{"compound": "NASICON-type NaSn2(PO4)3", "space_group": "R-3", "method": "r2SCAN", "shear modulus [GPa]": 47, "E [GPa]": 112}
{"compound": "MgNiPt5Au3", "space_group": "C2/m", "method": "r2SCAN", "ΔH_f [eV atom⁻¹]": -0.22}
{"compound": "NiCu2In5Sn", "space_group": "P3m1", "method": "r2SCAN", "V/N [Å³/atom]": 20.4}
{"compound": "triclinic Rb3MnRh2Hf4O14", "space_group": "P-1", "method": "r2SCAN", "average surface energy of the equilibrium crystal shape [J/m2]": 0.65, "relative area of the most exposed facet family in the Wulff construction [%]": 52, "flatness of the crystal's equilibrium form": 2.31, "nanoparticle formation energy (size 5 nm) [eV atom⁻¹]": -2.485}
{"compound": "orthorhombic MgV10Cu7", "space_group": "Amm2", "method": "r2SCAN", "largest atom-resolved magnetic moment [Bohr magnetons]": 1.54, "μ_0M [T]": 0.01, "magnitude of the spin polarisation of the Fermi-level density of states [%]": 0.00}
{"compound": "tetragonal Ag2AlBSe4", "space_group": "I-4", "method": "r2SCAN", "crystal density [g/cm3]": 5.42, "energy above the convex hull of competing phases [meV/atom]": 38, "cohesive energy [eV atom⁻¹]": 3.63}
{"compound": "cubic Fe13Si3", "space_group": "Pm-3m", "system": "hydrogen interstitial defect", "method": "r2SCAN", "remark": "in a cell of 16 atoms", "H binding energy (one added atom) [eV]": -0.42, "ΔV_rel(H_i) [Å3]": 3.0}
{"compound": "Na2MgO2", "space_group": "Ibam", "method": "G₀W₀@r²SCAN", "smallest direct bandgap in single-shot GW (G₀W₀) with spin–orbit effects [eV]": 5.49, "calculated ΔE_g (direct minus fundamental, SOC-corrected G0W0) [eV]": 0.10}
{"compound": "Cd2SbI", "space_group": "I-42d", "method": "r²SCAN+rVV10", "ΔH_f [eV atom⁻¹]": -0.27}
{"compound": "monoclinic CaAl2ThO6", "space_group": "P2_1/m", "method": "G₀W₀@r²SCAN, before the exciton", "calculated QP gap E_g (G₀W₀, no e–h interaction) [eV]": 7.48}
{"compound": "hexagonal CsNbSe2", "space_group": "P6_3/mmc", "method": "DD-r²SCANH with spin-orbit coupling", "DD-r2SCANH minimum direct gap minus fundamental gap [eV]": 0.41}
{"compound": "α-Fe2O3", "space_group": "R-3c", "system": "(0001) surface", "experiment": "Fe2O3 (R-3c): mean surface energy 1.357 J/m²", "method": "r²SCAN+U", "surface energy per unit area [J/m2]": 1.40}
{"compound": "orthorhombic GeAs2", "space_group": "Pbam", "method": "r2SCAN", "shear modulus [GPa]": 14, "E [GPa]": 34}
{"compound": "ZrPt", "space_group": "Cmcm", "experiment": "formation enthalpy -190 kJ/mol", "method": "r2SCAN", "ΔH_f [eV atom⁻¹]": -1.21}
{"compound": "norbergite-type Fe3BO6", "method": "r²SCAN+U", "ΔH_f [eV atom⁻¹]": -1.95}
{"compound": "tetragonal FeAlN", "space_group": "P4/nmm", "method": "r2SCAN", "B_0 [GPa]": 200}
{"compound": "monoclinic Bi2Sb3Te5", "space_group": "Pm", "method": "r²SCAN+U+rVV10", "ΔH_f [eV atom⁻¹]": -0.14}
{"compound": "monoclinic CaP2O6N2H6", "space_group": "P2_1/c", "method": "r²SCAN+rVV10", "crystal density [g/cm3]": 2.38, "energy above the convex hull of competing phases [meV/atom]": 4, "cohesive energy [eV atom⁻¹]": 4.62}
{"compound": "rhombohedral Li3Ni2Ga3", "space_group": "R-3m", "system": "(0001) face, nonmagnetic calculation", "method": "r2SCAN", "surface energy per unit area [J/m2]": 0.65}
{"compound": "monoclinic Ag2ZnNiO4", "space_group": "C2/c", "method": "r2SCAN", "crystal density [g/cm3]": 7.21, "energy above the convex hull of competing phases [meV/atom]": -24, "cohesive energy [eV atom⁻¹]": 3.78}
{"compound": "monoclinic Rb2Ti2O5", "space_group": "C2/m", "method": "r2SCAN", "crystal density [g/cm3]": 3.34, "cohesive energy [eV atom⁻¹]": 5.66}
{"compound": "tetragonal MgBeSi2P4", "space_group": "I-4", "method": "r2SCAN", "calculated lowest direct bandgap [eV]": 1.59}
{"compound": "orthorhombic Na2SbOF5", "space_group": "Pmn2_1", "method": "r²SCAN+rVV10", "magnetic moment per atom [Bohr magnetons per atom]": 0.00}
{"compound": "monoclinic BiScSnO6", "space_group": "P2/c", "method": "r²SCAN+rVV10", "crystal density [g/cm3]": 7.05, "cohesive energy [eV atom⁻¹]": 5.11}
{"compound": "monoclinic Sr21B6N20", "space_group": "P2", "method": "r2SCAN", "crystal density [g/cm3]": 4.22, "energy above the convex hull of competing phases [meV/atom]": 33, "cohesive energy [eV atom⁻¹]": 4.66}
{"compound": "orthorhombic CuMg(OH)3", "space_group": "P2_12_12_1", "method": "r²SCAN+U+rVV10", "V/N [Å³/atom]": 8.6}
{"compound": "rhombohedral SiC", "space_group": "R3m", "experiment": "SiC (hexagonal, P63mc): band gap 3.0 eV (293 K)", "method": "HSE06", "calculated E_g [eV]": 2.24}
{"compound": "orthorhombic Ta2FeCoGeSb", "space_group": "I2_12_12_1", "method": "r²SCAN+rVV10", "ΔH_f [eV atom⁻¹]": -0.31}
{"compound": "orthorhombic Al3BN4", "space_group": "Pmn2_1", "method": "r2SCAN", "V/N [Å³/atom]": 9.2}
{"compound": "orthorhombic LuFe2SiC", "space_group": "Cmcm", "method": "r2SCAN", "ΔH_f [eV atom⁻¹]": -0.45}
{"compound": "rhombohedral CsSiBr3", "space_group": "R3m", "method": "HSE06+D3", "ΔH_f [eV atom⁻¹]": -1.12}
{"compound": "D023-ZrGa3", "method": "r2SCAN", "shear modulus [GPa]": 77, "E [GPa]": 187}